Computed values

LuIn2Ge (space group P4/mmm) by PW91 => density of states within about 0.2 eV of the Fermi energy 0.403 states/eV per atom, average v<sub>F</sub> 7.509 10⁵ m/s, Hill-averaged shear modulus G<sub>H</sub> 22.79 GPa, VRH Young's modulus 60.78 GPa, elastic modulus C<sub>11</sub> 93.59 GPa, elastic modulus C<sub>12</sub> 46.46 GPa
tetragonal ordered CuMnAs<sub>0.5</sub>Sb<sub>0.5</sub> (space group P4mm, No. 99), under uniaxial strain of +2.4% in the [001] direction, other dimensions fixed by DFT-LDA (remark: not the ground state) => net magnetization 1.25 μB/atom